At the HSE06 hybrid DFT level, Zr substituting for Ac in AcScO3 (Imma) (1 in 8) (remark: doubtful: it includes the strain energy of another functional's geometry) shows a substitution energy of 3.19 eV.

According to PET-OMAD-S (machine-learned potential), BaSr3Ni2Bi2O12 (P-4m2) has a highest zone-centre vibration of the computed cell of 596.0 cm⁻¹.

According to DFT (PBEsol), a cubic BaIr2(001) slab (No. 212) (5.0 Å film) has a surface energy of 1.48 J/m2.

At the r2SCAN meta-GGA level, monoclinic Mg2S4SeTeZn4 (No. 8) shows a mean electron mass of 0.19 m_e.

At the PET-OMat-S+D3(BJ) (machine-learned potential) level, BaSrLa2Cu2S6 (Amm2) shows an energy of formation of -1.82 eV/atom.

According to DFT (PBEsol), a rhombohedral LaPSZn(11-20) slab (No. 166) (6.5 Å film) has an electron affinity of 3.03 eV.

According to rVV10, Na substituting for Se (site 2 of 2) in epsilon-InSe (P-6m2) (1 in 16) (remark: doubtful) has a net spin moment of the cell of 0.329 μB and a largest spin moment on one atom of 0.023 μB.

At the DFT (PBEsol) level, a neutral Ta antisite on the Ru site in tetragonal RhRu2Ta (No. 123) (32-atom cell) shows a density of states within about 0.4 eV of the Fermi level of 0.873 states/eV per atom.

According to rVV10, a sheet of monoclinic Br2S2Zr (No. 12) (1 layer) has a cleavage energy of 0.27 J/m2.

According to r2SCAN meta-GGA, a neutral Pt-site vacancy (next to 7 Co, 1 Ni and 4 Pt) in orthorhombic Co5NiPt6 (No. 71) (36-atom cell) (remark: doubtful) has a net spin moment of the cell of 40.86 μB.

According to TM, a neutral Cu interstitial in Li4Sr3Si2N6 (C2/m) (45-atom cell, from the pure elements) (remark: doubtful: it includes the strain energy of another functional's geometry) has a defect formation energy of 4.25 eV.

According to r2SCAN meta-GGA, Pb substituting for Sb (site 2 of 3) in La2Pd3AuSb4 (C222) (1 in 12) has a lattice constant a of 6.652 Å, a lattice constant b of 6.648 Å, a lattice constant c of 10.64 Å, a mean distance from the doped site to its 4 nearest neighbours of 2.778 Å and a change in volume per atom of 0.332 %.